formula  system  functional  remark  Arrhenius E_a of the reaction from the adsorbed state at 250 °C [eV]  log10[k(250 °C)/s⁻¹] for the adsorbed precursor state reacting  log10 of the fraction of impinging molecules that react at 250 °C
amorphous SiO2 with 4.1 OH per nm²  reaction O-H* + HfCl4 → O-HfCl3* + HCl at a full inhibitor layer of benzotriazole (bound by benzotriazole + OH* → C6H4N3* + H2O; 2.1 per nm²), 1.45 nm² cell, gas at 10 Pa  transition-state theory on HSE06-D3(BJ)//r2SCAN+rVV10  not checked against measurements; one patch of a glass that a learned potential made; the slab has a lower form; with estimated vibrations  0.84  5.0  -1.1